{"formula": "amorphous SiO2 with 4.1 OH per nm²", "case": "band of the Si-O stretch of OH bonded to Hf and Si (one mode per cell) at the reacting site after the step O-H* + HfCl4 → O-HfCl3* + HCl, 1.5 nm² cell", "xc": "r2SCAN+rVV10", "remark": "not checked against measurements; one small patch, and a learned potential made the glass; the product may have lower forms", "infrared intensity (per cell, field normal to the surface) [km/mol]": 16}